Simulation summary

The reaction B-O + HCl → B-Cl + H-O of one molecule with one B-O bond in borophosphosilicate glass with three B and two P to 14 Si (modelled as Si28B6P4O75) (at one 1.35 Å bond picked as typical, with the attacked B bonded to 3 O, and the leaving O to 1 B and 1 Si at an angle of 142° to the bond, at the transition state) was studied in r²SCAN+rVV10 (remark: the glass is a bond-switching model; the highest of 2 saddles), where its Bader atomic charge Q of the attacked boron centre equals 2.37 e, its q_Bader(leaving O) equals -1.52 e, its QTAIM charge of the molecule's Cl atom equals -0.64 e and its atoms-in-molecules (AIM) net charge of the transferred hydrogen equals 0.61 e.
Within r²SCAN+rVV10, the reaction B-N + HF → B-F + H-N of one molecule with one B-N bond in sp²-bonded amorphous BN (in the pre-reaction complex at one representative 1.46 Å B–N bond, attacked B coordinated by 3 N, leaving N by 3 B at 121° and 129° to that bond) (remark: the glass is a bond-switching model) is found to have a Bader atomic charge Q of the attacked boron centre of 2.28 e, a q_Bader(leaving N) of -2.26 e, a QTAIM charge of the molecule's F atom of -0.80 e and an atoms-in-molecules (AIM) net charge of the transferred hydrogen of 0.74 e.
Within r²SCAN+rVV10, the reaction B-N + H2O → B-OH + H-N of one molecule with one B-N bond in amorphous SiBCN containing 8 atomic percent hydrogen (modeled as Si28B24N54C8H10) (at one 1.45 Å bond picked for a low transition state, with the attacked B bonded to 3 N, and the leaving N to 1 H and 2 B at angles of 104° and 118° to the bond, at the transition state) (remark: the glass is a bond-switching model; the attacked bond doesn't fully break) is found to have a Bader atomic charge Q of the attacked boron centre of 2.29 e, a q_Bader(leaving N) of -1.90 e, a QTAIM charge of the molecule's O atom of -1.33 e and an atoms-in-molecules (AIM) net charge of the transferred hydrogen of 0.59 e.
The reaction B-O + HF → B-F + H-O of one molecule with one B-O bond in boron-doped amorphous silica (4 B per 15 Si, Si30B8O72 supercell) (at one 1.38 Å bond picked for a low product, with the attacked B bonded to 3 O, and the leaving O to 2 B at an angle of 130° to the bond, in the product) was studied in r²SCAN+rVV10 (remark: the glass is a bond-switching model), where its Bader atomic charge Q of the attacked boron centre equals 2.46 e, its q_Bader(leaving O) equals -1.44 e, its QTAIM charge of the molecule's F atom equals -0.85 e and its atoms-in-molecules (AIM) net charge of the transferred hydrogen equals 0.66 e.